{"formula": "interstitial O in amorphous In-Ga oxide (In:Ga = 1:5)", "case": "at a site where it rests at charge 0 as a peroxide ion, with O bonded to Ga at 2.00 Å, Ga at 2.02 Å, and O bonded to Ga at 1.86 Å, In at 2.52 Å, Fermi level at the conduction band minimum, against ½O2", "xc": "HISS", "remark": "a learned potential made the glass; not checked against measurements, and a related check on crystals missed; one site in one model", "formation energy in charge state 0 [eV]": 0.80, "formation energy in charge state -2 [eV]": -2.21}
{"formula": "the reaction WCl5* + H* → WCl4* + HCl* on W(110)", "xc": "optB88-vdW//rev-vdW-DF2", "remark": "this method puts whole depositions too far uphill", "energy change of the surface reaction, each species adsorbed on its own [eV]": 1.48}
{"formula": "monoclinic VCl2 (vanadous chloride)", "sg": "C2/m", "xc": "optB88-vdW//rev-vdW-DF2", "remark": "not checked against measurements; open d shells are described poorly without a U", "heat of formation [eV per atom]": -1.45, "measured": "VCl2 (CdI2 type, P-3m1): formation enthalpy -110 kcal/mol (298 K)"}
{"formula": "the Σ9 (111)/(-1-15)[1-10] asymmetric tilt grain boundary in L12 Al3Sc", "xc": "DFT-r2SCAN", "remark": "not checked against measurements", "GB energy [J/m2]": 0.876, "excess volume per area, ΔV/A [Å]": 0.38}
{"formula": "a-Si4O5N2", "case": "one CH4 molecule, most stable site in a single supercell, center 3.21 Å from the nearest unperturbed host atom, shortest guest–host distance d(H–O) = 2.49 Å, static", "xc": "r²SCAN+rVV10", "remark": "a learned potential made the glass", "13th highest harmonic frequency of the guest (host atoms fixed) [cm-1]": 130}
{"formula": "the reaction OOH* → OH* + O* on Cu(111)", "xc": "harmonic transition-state theory on rev-vdW-DF2", "remark": "this method missed its lab check on barriers", "log10 of the forward rate coefficient in s⁻¹ at 200 °C": 12.9, "log10 of the forward rate coefficient in s⁻¹ at 300 °C": 12.9, "log10 of the forward rate coefficient in s⁻¹ at 400 °C": 12.9, "log10 of the reverse rate constant in s⁻¹ at 300 °C, per site at unit coverages": -9.2}
{"formula": "fully oxygen-covered TiN(111), with the O adatoms extending the N sublattice and a third of them carrying H", "case": "C atom (bonded to 2 H, C and Al; one of 3 alike) of intact adsorbed AlEt3, areal coverage of 1.08 per square nanometer", "xc": "r²SCAN on r²SCAN+rVV10 geometries", "remark": "an idealized termination; the hole is probably overscreened in this small cell", "Bader charge on core-ionised C, counting the hole's positive charge [e]": -1.27, "gain in QTAIM electron population of the adsorbate due to the core hole (exaggerates the charge transfer)": 0.20}
{"formula": "a free-standing (001) film of 3 cation layers cut from β (C2/m) Ga2O3", "case": "indexed on a 12.2 × 3.0 × 5.8 Å cell, bare", "xc": "r²SCAN+rVV10", "remark": "not checked against measurements; it may have no barrier to the lower form; only metastable", "distance between cation planes 1 and 2, counting from the side with the higher vacuum potential [Å]": 2.966, "distance between cation planes 2 and 3, counting from the side with the higher vacuum potential [Å]": 2.692}